Within r²SCAN (VASP), As on Si's site at the intrinsic stacking fault on (111) in Si in Fd-3m (charge +1) is found to have a QTAIM charge of As in the site adjacent to the fault plane of -1.1 e, a distance from As on the site closest to the fault plane to its nearest Si neighbor of 2.423 angstrom, an off-site shift Δr(As) at the site closest to the fault of 0.00 angstrom, a QTAIM charge of As at a site remote from the fault of -1.1 e, a minimum As–Si distance far from the fault plane of 2.422 angstrom and an off-center displacement of As far from the fault of 0.00 angstrom.
cation-deficient wurtzite ZnO with 2.08% of cation sites vacant to compensate Ga on 4.17% of cation sites (fully relaxed Zn₄₅Ga₂O₄₈ supercell, one special quasi-random structure) was studied in PBEsol (remark: the same calculation in r2SCAN+rVV10 missed its lab check), where its ε∞ (E ⊥ c) equals 5.15 and its ε∞,∥ equals 5.19.
Within HSE06//r²SCAN+rVV10, α-quartz SiO2(0001) with 9.7 geminal silanols per nm², after replacing 3.5 OH per nm² by Cl (1.44 nm² cell) is found to have a VBM position of the slab on the absolute vacuum scale of -8.81 eV and a conduction band minimum of the slab relative to vacuum of -1.71 eV.
Within r²SCAN with half a core hole, an O atom (of a hydroxyl; neighbours In at 2.13 Å (which has 5 O), In at 2.25 Å (6 O), In at 2.53 Å (6 O); H at 0.978 Å; 0.98 Å from the defect) at interstitial H (charge +1; as a hydroxyl; nearest metals In at 2.4 Å, In at 2.6 Å, In at 2.7 Å, Zn at 2.7 Å and In at 3.1 Å) in amorphous In-Ga-Zn-O (In:Ga:Zn = 4:1:1) (1 eV line broadening, absolute energy scale set by the measured peak of ZnO) (remark: not checked against measurements; a learned potential made the glass) is found to have an absolute height of the 1st of 3 peaks in the oxygen K-edge absorption spectrum of 0.94 Mb, a X-ray absorption cross-section σ at the 2nd of 3 O K-edge peaks of 1.17 Mb and an O K-edge absorption cross section at the 3rd of 3 peaks of 0.51 Mb.
Within r2SCAN, S substituting for Si at the coincidence interface of C54 TiSi2(001) with Ta-terminated WC-type TaN(0001) (most stable site, one solute atom per 1.38 nm², matched at 7:19 surface cells, rotated by 4.2°, TaN strained by -1.2% and -1.8%, with a the shortest axis and c the longest) (remark: an idealized interface, with no sites tried inside the TaN; the host has moments that may be an artifact) is found to have a minimum S-Ti distance from the solute of 2.42 angstrom, a minimum S-Si distance from the solute of 2.47 angstrom, a minimum S-Ta distance from the solute of 2.49 angstrom, a Bader partial charge of the S impurity atom of -1.32 e and a Voronoi atomic volume of segregated S of 14.3 Å^3.
Within ωB97M-V//PBE0-D3(BJ) in PySCF, the gas-phase reaction SiH3(OtBu) → SiH2 + tBuOH (remark: not checked against measurements) is found to have an enthalpy change of the reaction at 298 K of 307.6 kJ/mol.
Within harmonic transition-state theory on RPBE//rev-vdW-DF2, the reaction Ni(iPr-amd)2* → Ni(CH3CH(CH3)NC(CH2)NCH(CH3)CH3)(iPr-amd)* + H* on Ni/Si-terminated NiSi(111) precovered with 2.6 H per nm² (1.54 nm² cell, iPr-amd: N,N'-diisopropylacetamidinate) (remark: the layer rearranges into a higher form than its reference, and a lower one may exist; may be too fast, as any rise to the separated fragments isn't counted) is found to have a log₁₀ of the reaction probability per gas-surface collision at 300 °C, without blocking by the layer of -24.5.
Within HSE06 ΔSCF on r²SCAN+rVV10 geometries, a surface Al atom (bonded to 3 N, and to O of the adsorbate; 0.1 Å below the adsorbate-free surface's top heavy atom) beside intact adsorbed iPrOH on AlN(10-10) (clean surface) (areal coverage of 1.08 per square nanometer) (remark: its lab check passed, but had no case like this; at best metastable, as a reacted form is lower) is found to have an aluminum 2p3/2 core-electron binding energy shift (ΔCEBE) from the same level in the substrate of 0.62 eV.